Calculated properties

According to harmonic transition-state theory on optB88-vdW//rev-vdW-DF2, HCOOH* → COOH* + H* on EtCp-precovered Ir(111) (1.9 EtCp/nm²) (1.61 nm² cell) (remark: the same calculation in rev-vdW-DF2 missed its lab check on clean surfaces' barriers) has a 200 °C forward rate constant, log10(k/s⁻¹) of 5.0, a 300 °C forward rate constant, log10(k/s⁻¹) of 6.0, a 400 °C forward rate constant, log10(k/s⁻¹) of 6.6 and a common logarithm of the rate constant of the back reaction in s⁻¹ per site, at 300 °C and unit coverages of 2.0.
According to harmonic transition-state theory on rev-vdW-DF2, the reaction H2* → 2 H* on Al-terminated RuAl(100) precovered with 20.5 H per nm² (1.07 nm² cell) (remark: this method missed its lab check on clean surfaces' barriers) has a 200 °C forward rate constant, log10(k/s⁻¹) of -0.1, a 300 °C forward rate constant, log10(k/s⁻¹) of 2.1, a 400 °C forward rate constant, log10(k/s⁻¹) of 3.6, a common logarithm of the rate constant of the back reaction in s⁻¹ per site, at 300 °C and unit coverages of 4.5 and a log10 of the reactive sticking probability at 300 °C, assuming no blocking by the layer of -9.4.